With transition-state theory on r2SCAN+rVV10, we obtain for trimethylgallium adsorbed on a full inhibitor layer of butanethiol (bound by BuSH + OH* → C4H9S* + H2O; 3.3 per nm²) on OH-terminated amorphous HfO2 (6.7 OH nm⁻²) (lateral cell area: 1.19 nm²) (remark: not checked against measurements; one patch of a glass that a learned potential made; with estimated vibrations) an Arrhenius activation energy of molecular desorption at 250 °C of 0.95 eV, a base-10 logarithm of the Arrhenius A factor for non-dissociative desorption in s⁻¹ at 250 °C of 19.9, a log10 k_des (k_des in s⁻¹) for desorption of the intact molecule at 150 °C of 8.6, a log10 k_des (k_des in s⁻¹) for desorption of the intact molecule at 250 °C of 10.8 and a log10 k_des (k_des in s⁻¹) for desorption of the intact molecule at 350 °C of 12.2.
With transition-state theory on optB88-vdW//r2SCAN+rVV10, we obtain for bis(ethylcyclopentadienyl)ruthenium adsorbed on a full inhibitor layer of benzoic acid (bound by PhCOOH + OH* → C7H5O2* + H2O; 3.4 per nm²) on OH-terminated amorphous SiO2 (4.1 OH nm⁻²) (lateral cell area: 1.45 nm²) (remark: not checked against measurements; one patch of a glass that a learned potential made; the slab has a lower form; with estimated vibrations) an Arrhenius activation energy of molecular desorption at 250 °C of 0.98 eV, a log10 k_des (k_des in s⁻¹) for desorption of the intact molecule at 150 °C of 6.5, a log10 k_des (k_des in s⁻¹) for desorption of the intact molecule at 250 °C of 8.8 and a log10 k_des (k_des in s⁻¹) for desorption of the intact molecule at 350 °C of 10.3.
Calculations on MoCl5 adsorbed on a full inhibitor layer of benzaldehyde (bound by benzaldehyde → benzaldehyde*; 2.2 per nm²), less one molecule per cell, on bare TiN(100) (1.78 nm² cell) with transition-state theory on optB88-vdW//r2SCAN+rVV10 (remark: not checked against measurements; its electronic state is in doubt; the inhibitors move aside, over an unknown barrier; with estimated vibrations) yield an Arrhenius activation energy of molecular desorption at 400 °C of 5.16 eV, a log10 k_des (k_des in s⁻¹) for desorption of the intact molecule at 250 °C of -30.5, a log10 k_des (k_des in s⁻¹) for desorption of the intact molecule at 400 °C of -19.4 and a log10 k_des (k_des in s⁻¹) for desorption of the intact molecule at 550 °C of -12.4.
With transition-state theory on optB88-vdW//r2SCAN+rVV10, we obtain for MoOCl4 adsorbed on (2×1) oxygen-covered W(110) surface (½ ML in threefold sites) (lateral cell area: 1.13 nm²) (remark: not checked against measurements; a structure isn't fully relaxed; includes a rearrangement of the surface) an Arrhenius activation energy of molecular desorption at 250 °C of 2.27 eV, a log10 k_des (k_des in s⁻¹) for desorption of the intact molecule at 150 °C of -8.5, a log10 k_des (k_des in s⁻¹) for desorption of the intact molecule at 250 °C of -3.3, a log10 k_des (k_des in s⁻¹) for desorption of the intact molecule at 350 °C of 0.2 and a log10 k_des (k_des in s⁻¹) for desorption of the intact molecule at 450 °C of 2.7.